Formula, System, Functional, Remark, Result
gas-phase O-loss channel [RuOCl]⁺ → [RuCl]⁺ + O, -, ωB97M-V//ωB97X-D3(BJ), not checked against measurements, energy of dissociation at 0 K 3.64 eV
clean Ru(0001), "C atom (in C13H17HfO; bonded to 3 H and O) of reacted Hf(MeCp)2Me(OMe) (split into C13H17HfO (on Ru) and CH3 (on Ru)), coverage = 0.63/nm2", r²SCAN+rVV10, other products may be lower, shortest C-H bond distance 1.09 Å; d_max(C–H) 1.10 Å; bond length d(C-O) 1.41 Å; height h above the top non-H atom of the adsorbate-free slab 3.0 Å
a-In–Ga–Zn–O with cation ratio In:Ga:Zn = 1:3:6, "O atom (neighbours Ga at 1.90 Å (which has 3 O), Ga at 1.90 Å (4 O), Zn at 2.01 Å (4 O); 2.37 Å from the defect) at an O vacancy (charge 0; the missing O was bonded to 1 Ga and 3 Zn; nearest metals Zn at 2.1 Å, Zn at 2.1 Å, Zn at 2.5 Å, Ga at 2.6 Å and Ga at 3.1 Å), 1 eV line broadening, absolute energy scale set by the measured peak of ZnO", r²SCAN with a full core hole, not checked against measurements; a learned potential made the glass, "O K-edge XANES peak height (absolute cross section, peak 1 of 2) 1.22 Mb; O K-edge XANES peak height (absolute cross section, 2nd of 2 peaks) 0.47 Mb"
Σ29 (730)[001] symmetric tilt grain boundary in fcc Ir, -, LAK + Landauer transport, the same calculation in r2SCAN missed its lab check, areal resistance 0.716 fΩ m²; mean probability of electron backscattering at the interface 59.1 %; specific Landauer conductance (per unit area) 0.8262 ×10¹⁵ S/m²
"tetragonal P42/nmc phase of ZrO2 with Ca on 3.12% of the cation sublattice, 1.56% of O sites vacant for charge compensation and a further 3.12% vacant without compensation", "zero external stress, random alloy modelled by one Zr31CaO61 SQS", LDA, the same calculation in r2SCAN+rVV10 missed its lab check, "mean static relative permittivity at constant strain 39.4; smallest eigenvalue of the static εr tensor at zero strain change 22.1; ε2^S (static, ε1^S ≤ ε2^S ≤ ε3^S, principal values) 45.3; largest eigenvalue of the static dielectric tensor at fixed strain 50.7"
amorphous In-Ga-Zn oxide (In:Ga:Zn = 4:1:1), "Ga atom (bonded to 4 O; to 5 O without the defect; 1.70 Å from the defect) at an O vacancy (charge 0; the missing O was bonded to 2 In and 2 Ga; nearest metals Ga at 1.5 Å, Ga at 1.7 Å, In at 2.3 Å, In at 2.4 Å and Ga at 3.4 Å)", HSE06 on r²SCAN geometries, such values missed their lab check; a learned potential made the glass; the structure isn't a minimum in HSE06, ⁷¹Ga NMR quadrupolar coupling parameter C_Q 15.5 MHz
gas-phase reaction cyclo[CH2CH2CH2CH2CH2CH2CH2CH2] → cyclo[CH2CH2CH2CH2CH2CH2CHCH] + H2, -, CCSD(T)//PBE0-D3(BJ), the same calculation in ωB97M-V missed its lab check on main-group barriers, enthalpy of activation at 298 K for a single step 474.6 kJ/mol
homogeneous gas reaction in which ScBr3 and SiH2Cl2 swap ligands to yield ScBr2Cl and SiH2BrCl, -, ωB97X-D3(BJ), -, interatomic distance R(Sc-Cl) of the newly created bond in the first product 2.26 Å; Mayer bond index for the Sc-Cl bond formed in the first product 1.11; Hirshfeld atomic charge of scandium in product 1 0.63 e; Si-Br bond length in the second product (bond formed by the reaction) 2.20 Å; MBO(Si–Br) for the new bond in the second product 1.18; Hirshfeld partial charge q(Si) in the second product 0.33 e
net deposition reaction W(C6H6)2 (g) + 4 SiH3Cl (g) -> WSi2 (s) + 2 SiCl2 (g) + 6 C2H2 (g) + 6 H2 (g), -, ωB97M(2) with measured sublimation enthalpies and rev-vdW-DF2's formation energy of the solid, the same calculation in ωB97M-V missed its lab check, enthalpy of reaction at 298 K 12.75 eV
magnesium oxide (MgO), "Ge replacing Mg, charge +2, atom: Mg with 6 O at 2.05 to 2.33 Å, 4.3 Å from the defect", PBEsol ΔSCF on r²SCAN geometries, "such values missed their lab check, which had only other elements; the frozen core may make Mg's shifts 10 to 20% too large", Mg 2p core-level shift relative to the perfect crystal 0.81 eV
cyclo[CCCH2CCHCHCHCH]* → CH2CCHCHCHCHCC* on Si-terminated PtSi(011) (b < a < c), -, harmonic transition-state theory on rev-vdW-DF2, this method missed its lab check on barriers, log10 of the rate constant of the forward reaction in s⁻¹ at 200 °C 8.6; log10 of the rate constant of the forward reaction in s⁻¹ at 300 °C 9.6; log10 of the rate constant of the forward reaction in s⁻¹ at 400 °C 10.3; log10 of the reverse rate coefficient in s⁻¹ at 300 °C 4.9
non-crystalline Ga-Zn oxide of metal composition Ga:Zn = 2:1, "Ga atom (bonded to 4 O; 2.99 Å from the defect) at an O vacancy holding two H (charge 0; as two H on metals; the missing O was bonded to 3 Ga; nearest metals Ga at 1.6 Å, Ga at 2.2 Å, Ga at 3.1 Å, Zn at 3.2 Å and Ga at 3.3 Å)", r²SCAN, such values missed their lab check; a learned potential made the glass, ⁷¹Ga NMR quadrupolar coupling parameter C_Q 21.9 MHz; quadrupole asymmetry parameter η 0.53